Relaxed structures from a DFT study of Zr at the Σ13 (510)[001] symmetric tilt grain boundary in bcc Mo

They can include metastable forms and reference structures, such as a clean host or a free molecule. Learned potentials proposed many of the starting structures, and made any amorphous part.

A slab (Mo125Zr), relaxed in r2SCAN with the first 18 atoms held:
126
Lattice="4.7262 8.0329 0 -4.7262 8.0329 0 0 0 38.15" pbc="T T F"
Mo -0.001 0.581 16.855
Mo -1.576 8.614 16.855
Mo 1.574 8.614 16.855
Mo -0.001 3.778 17.191
Mo -1.576 11.811 17.191
Mo 1.574 11.811 17.191
Mo -3.152 6.834 18.464
Mo -0.001 6.834 18.464
Mo 3.15 6.834 18.464
Mo -3.152 9.975 18.459
Mo -0.001 9.975 18.459
Mo 3.15 9.975 18.459
Mo -0.001 3.777 19.731
Mo -1.576 11.81 19.731
Mo 1.574 11.81 19.731
Mo -0.001 0.579 20.065
Mo -1.576 8.612 20.065
Mo 1.574 8.612 20.065
Mo -1.576 4.218 6.505
Mo 1.575 4.219 6.506
Mo -0.001 12.251 6.505
Mo -1.575 7.397 7.108
Mo 1.575 7.393 7.108
Mo -0.002 15.429 7.108
Mo -0.001 2.527 7.527
Mo -1.576 10.56 7.527
Mo 1.575 10.56 7.527
Mo -3.152 5.578 8.118
Mo -0.001 5.578 8.119
Mo 3.15 5.578 8.119
Mo -3.152 8.632 8.734
Mo -0.001 8.633 8.734
Mo 3.15 8.633 8.734
Mo -1.576 3.69 9.407
Mo 1.575 3.69 9.407
Mo -0.001 11.723 9.407
Mo -1.576 6.794 10.054
Mo 1.575 6.794 10.054
Mo -0.001 14.827 10.054
Mo -0.001 1.839 10.616
Mo -1.576 9.872 10.616
Mo 1.575 9.872 10.616
Mo -0.001 4.947 11.226
Mo -1.576 12.979 11.226
Mo 1.575 12.979 11.226
Mo -3.152 8.028 11.87
Mo -0.001 8.028 11.87
Mo 3.15 8.028 11.87
Mo -1.576 3.087 12.464
Mo 1.575 3.087 12.464
Mo -0.001 11.12 12.464
Mo -1.576 6.18 13.14
Mo 1.574 6.18 13.141
Mo -0.001 14.213 13.14
Mo -0.001 1.227 13.719
Mo -1.576 9.26 13.719
Mo 1.574 9.26 13.719
Mo -0.001 4.349 14.28
Mo -1.576 12.382 14.28
Mo 1.575 12.382 14.28
Mo -3.152 7.412 15.007
Mo -0.001 7.412 15.007
Mo 3.15 7.412 15.007
Mo -3.152 10.495 15.478
Mo -0.001 10.495 15.478
Mo 3.15 10.495 15.479
Mo -1.576 5.632 16.269
Mo 1.574 5.632 16.269
Mo -0.001 13.665 16.269
Mo -1.576 5.63 20.657
Mo 1.574 5.63 20.658
Mo -0.001 13.663 20.657
Mo -3.152 10.498 21.433
Mo -0.001 10.498 21.439
Mo 3.15 10.498 21.439
Mo -3.152 7.413 21.913
Mo -0.001 7.411 21.908
Mo 3.15 7.411 21.908
Mo -0.001 4.35 22.642
Mo -1.576 12.383 22.642
Mo 1.574 12.383 22.635
Mo 0 1.228 23.198
Mo -1.578 9.261 23.198
Mo 1.574 9.261 23.198
Mo -1.577 6.185 23.793
Mo 1.574 6.186 23.797
Mo 0 14.218 23.793
Mo -1.575 3.096 24.47
Mo 1.574 3.096 24.456
Mo -0.003 11.129 24.471
Mo -0.002 8.031 25.035
Mo 3.151 8.031 25.035
Mo -3.152 8.038 25.052
Mo -0.003 4.951 25.681
Mo -1.574 12.984 25.681
Mo 1.574 12.987 25.672
Mo 0.001 1.853 26.294
Mo -1.578 9.885 26.294
Mo 1.574 9.891 26.3
Mo -1.579 6.797 26.905
Mo 1.574 6.808 26.914
Mo 0.001 14.83 26.905
Mo 1.575 3.702 27.531
Mo -1.579 3.698 27.552
Mo 0.002 11.731 27.552
Mo -0.002 8.654 28.11
Mo 3.151 8.654 28.11
Mo -3.152 8.66 28.179
Mo -3.152 5.54 28.739
Mo -0.004 5.568 28.738
Mo 3.153 5.568 28.738
Mo -0.014 2.482 29.404
Mo -1.563 10.515 29.404
Mo 1.575 10.486 29.446
Mo -1.566 7.41 30.013
Mo 1.574 7.431 30.043
Mo -0.012 15.443 30.014
Mo -1.562 4.376 30.633
Mo 1.575 4.382 30.591
Mo -0.015 12.41 30.633
Mo -0.086 9.245 31.042
Mo 3.236 9.248 31.042
Zr -3.151 9.372 31.489
Mo -3.152 6.105 31.626
Mo 0.007 6.077 31.643
Mo 3.141 6.077 31.643

A slab (Mo125Zr), relaxed in r2SCAN with the first 18 atoms held:
126
Lattice="4.7262 8.0329 0 -4.7262 8.0329 0 0 0 38.15" pbc="T T F"
Mo -0.001 0.581 16.855
Mo -1.576 8.614 16.855
Mo 1.574 8.614 16.855
Mo -0.001 3.778 17.191
Mo -1.576 11.811 17.191
Mo 1.574 11.811 17.191
Mo -3.152 6.834 18.464
Mo -0.001 6.834 18.464
Mo 3.15 6.834 18.464
Mo -3.152 9.975 18.459
Mo -0.001 9.975 18.459
Mo 3.15 9.975 18.459
Mo -0.001 3.777 19.731
Mo -1.576 11.81 19.731
Mo 1.574 11.81 19.731
Mo -0.001 0.579 20.065
Mo -1.576 8.612 20.065
Mo 1.574 8.612 20.065
Mo -1.576 4.218 6.505
Mo 1.574 4.218 6.505
Mo -0.001 12.251 6.505
Mo -1.576 7.395 7.108
Mo 1.574 7.394 7.108
Mo -0.001 15.428 7.108
Mo -0.001 2.526 7.527
Mo -1.576 10.559 7.527
Mo 1.574 10.559 7.527
Mo -3.152 5.578 8.118
Mo -0.001 5.578 8.118
Mo 3.15 5.577 8.118
Mo -3.152 8.632 8.733
Mo -0.001 8.632 8.733
Mo 3.15 8.632 8.733
Mo -1.576 3.69 9.407
Mo 1.574 3.69 9.407
Mo -0.001 11.723 9.407
Mo -1.576 6.793 10.054
Mo 1.574 6.794 10.054
Mo -0.001 14.826 10.054
Mo -0.001 1.839 10.616
Mo -1.576 9.872 10.616
Mo 1.574 9.872 10.616
Mo -0.001 4.946 11.225
Mo -1.576 12.979 11.225
Mo 1.574 12.979 11.225
Mo -3.152 8.028 11.87
Mo -0.001 8.028 11.87
Mo 3.15 8.028 11.87
Mo -1.576 3.087 12.464
Mo 1.574 3.087 12.464
Mo -0.001 11.12 12.464
Mo -1.576 6.18 13.14
Mo 1.574 6.18 13.14
Mo -0.001 14.213 13.14
Mo -0.001 1.227 13.719
Mo -1.576 9.26 13.718
Mo 1.574 9.26 13.719
Mo -0.001 4.349 14.279
Mo -1.577 12.382 14.279
Mo 1.575 12.382 14.279
Mo -3.152 7.412 15.007
Mo -0.001 7.411 15.007
Mo 3.15 7.412 15.007
Mo -3.152 10.495 15.478
Mo -0.001 10.495 15.479
Mo 3.15 10.495 15.478
Mo -1.576 5.631 16.269
Mo 1.574 5.631 16.269
Mo -0.001 13.664 16.268
Mo -1.577 5.629 20.658
Mo 1.575 5.629 20.658
Mo -0.001 13.664 20.655
Mo -3.153 10.498 21.438
Mo -0.001 10.499 21.439
Mo 3.151 10.498 21.438
Mo -3.152 7.412 21.913
Mo -0.001 7.411 21.908
Mo 3.15 7.412 21.913
Mo -0.001 4.35 22.642
Mo -1.576 12.382 22.639
Mo 1.574 12.382 22.639
Mo -0.001 1.228 23.194
Mo -1.576 9.261 23.2
Mo 1.574 9.261 23.2
Mo -1.576 6.185 23.797
Mo 1.574 6.185 23.797
Mo -0.001 14.217 23.796
Mo -1.576 3.097 24.462
Mo 1.574 3.097 24.462
Mo -0.001 11.131 24.466
Mo -3.15 8.029 25.041
Mo -0.001 8.03 25.031
Mo 3.148 8.03 25.041
Mo -0.001 4.955 25.689
Mo -1.577 12.983 25.68
Mo 1.575 12.983 25.68
Mo -0.001 1.863 26.297
Mo -1.576 9.892 26.303
Mo 1.574 9.892 26.303
Mo -1.572 6.797 26.909
Mo 1.57 6.797 26.909
Mo -0.001 14.837 26.914
Mo -1.576 3.707 27.536
Mo 1.574 3.707 27.536
Mo -0.001 11.739 27.545
Mo -3.15 8.649 28.114
Mo -0.001 8.647 28.097
Mo 3.149 8.649 28.114
Mo -3.152 5.555 28.74
Mo 3.15 5.555 28.74
Mo -0.001 5.558 28.805
Mo -0.001 2.456 29.435
Mo -1.581 10.511 29.425
Mo 1.579 10.511 29.425
Mo -1.586 7.447 30.009
Mo 1.584 7.447 30.009
Mo -0.001 15.477 30.04
Mo -1.601 4.354 30.6
Mo 1.599 4.354 30.6
Mo -0.001 12.421 30.628
Mo -0.001 9.242 31.038
Mo -3.159 9.265 31.055
Mo 3.157 9.266 31.055
Mo -3.134 6.06 31.639
Mo 3.132 6.06 31.639
Zr -0.001 6.182 31.989

A slab (Mo125Zr), relaxed in r2SCAN with the first 18 atoms held:
126
Lattice="4.7262 8.0329 0 -4.7262 8.0329 0 0 0 38.15" pbc="T T F"
Mo -0.001 0.581 16.855
Mo -1.576 8.614 16.855
Mo 1.574 8.614 16.855
Mo -0.001 3.778 17.191
Mo -1.576 11.811 17.191
Mo 1.574 11.811 17.191
Mo -3.152 6.834 18.464
Mo -0.001 6.834 18.464
Mo 3.15 6.834 18.464
Mo -3.152 9.975 18.459
Mo -0.001 9.975 18.459
Mo 3.15 9.975 18.459
Mo -0.001 3.777 19.731
Mo -1.576 11.81 19.731
Mo 1.574 11.81 19.731
Mo -0.001 0.579 20.065
Mo -1.576 8.612 20.065
Mo 1.574 8.612 20.065
Mo -1.576 4.218 6.505
Mo 1.575 4.218 6.505
Mo -0.001 12.251 6.505
Mo -1.577 7.395 7.108
Mo 1.575 7.395 7.108
Mo -0.001 15.428 7.108
Mo -0.001 2.527 7.527
Mo -1.576 10.56 7.527
Mo 1.574 10.56 7.527
Mo -3.152 5.578 8.119
Mo -0.001 5.578 8.119
Mo 3.15 5.578 8.119
Mo -3.152 8.632 8.734
Mo -0.001 8.632 8.734
Mo 3.15 8.632 8.734
Mo -1.576 3.69 9.407
Mo 1.574 3.69 9.407
Mo -0.001 11.723 9.407
Mo -1.576 6.794 10.054
Mo 1.574 6.794 10.054
Mo -0.001 14.827 10.054
Mo -0.001 1.839 10.616
Mo -1.576 9.872 10.616
Mo 1.574 9.872 10.616
Mo -0.001 4.947 11.226
Mo -1.576 12.979 11.226
Mo 1.574 12.979 11.226
Mo -3.152 8.028 11.87
Mo -0.001 8.028 11.87
Mo 3.15 8.028 11.87
Mo -1.576 3.087 12.464
Mo 1.574 3.087 12.464
Mo -0.001 11.12 12.464
Mo -1.576 6.18 13.14
Mo 1.574 6.18 13.14
Mo -0.001 14.213 13.14
Mo -0.001 1.227 13.719
Mo -1.576 9.26 13.719
Mo 1.574 9.26 13.719
Mo -0.001 4.349 14.279
Mo -1.576 12.382 14.279
Mo 1.574 12.382 14.279
Mo -3.152 7.412 15.007
Mo -0.001 7.412 15.007
Mo 3.15 7.412 15.007
Mo -3.152 10.495 15.478
Mo -0.001 10.495 15.478
Mo 3.15 10.495 15.479
Mo -1.576 5.632 16.269
Mo 1.575 5.631 16.269
Mo -0.001 13.665 16.269
Mo -1.576 5.63 20.658
Mo 1.575 5.63 20.655
Mo -0.002 13.663 20.658
Mo -3.152 10.497 21.438
Mo 0 10.497 21.437
Mo 3.149 10.497 21.437
Mo -3.151 7.409 21.905
Mo 0 7.411 21.91
Mo 3.149 7.411 21.91
Mo 0 4.35 22.642
Mo -1.577 12.383 22.642
Mo 1.575 12.379 22.64
Mo 0 1.226 23.197
Mo -1.577 9.259 23.197
Mo 1.575 9.258 23.198
Mo -1.577 6.184 23.796
Mo 1.575 6.181 23.792
Mo 0 14.217 23.796
Mo -1.575 3.094 24.462
Mo 1.575 3.096 24.462
Mo -0.001 11.127 24.462
Mo -3.151 8.032 25.028
Mo 0.001 8.026 25.041
Mo 3.149 8.026 25.041
Mo 0.004 4.943 25.685
Mo -1.58 12.976 25.685
Mo 1.575 12.984 25.681
Mo 0 1.849 26.292
Mo -1.576 9.881 26.292
Mo 1.575 9.894 26.304
Mo -1.567 6.786 26.908
Mo 1.575 6.804 26.917
Mo -0.009 14.819 26.908
Mo -1.582 3.703 27.533
Mo 0.006 11.736 27.533
Mo 1.575 3.724 27.561
Mo -3.151 8.652 28.1
Mo 0.019 8.662 28.124
Mo 3.131 8.662 28.124
Mo -3.151 5.537 28.769
Mo 0.012 5.551 28.753
Mo 3.138 5.551 28.753
Mo -0.026 2.447 29.382
Mo -1.55 10.48 29.382
Mo 1.575 10.48 29.472
Mo -1.541 7.426 29.962
Mo -0.034 15.459 29.962
Mo 1.575 7.365 30.073
Mo -1.547 4.406 30.59
Mo -0.029 12.44 30.59
Zr 1.575 4.214 30.926
Mo -0.17 9.385 31.079
Mo 3.32 9.385 31.079
Mo -3.15 8.963 31.188
Mo -0.179 6.229 31.688
Mo 3.329 6.228 31.688
Mo -3.151 6.382 31.672
